We ran DD-PBE0 on V_O in a-In-La-O (In:La = 5:1) (12 sampled sites that can trap electrons, Fermi level at the conduction band minimum) (remark: a learned potential made the glass; not checked against measurements) and found that its fraction of sites for which q = 0 is the stable charge state is 58 % and its fraction of sites for which q = +2 is the stable charge state is 42 %.